{"formula": "Ta((CH3)3CN)(N(CH3)2)2 adsorbed on Al-terminated Al3Ta(110)", "xc": "rev-vdW-DF2", "shortest bond from adsorbate Ta to surface Ta [Å]": 2.84, "shortest bond from adsorbate Ta to surface Al [Å]": 2.86, "shortest bond from adsorbate N to surface Al [Å]": 1.97, "longest C-C bond length within the adsorbate [Å]": 1.54, "longest Ta-N bond length within the adsorbate [Å]": 2.19, "longest C-N bond length within the adsorbate [Å]": 1.48}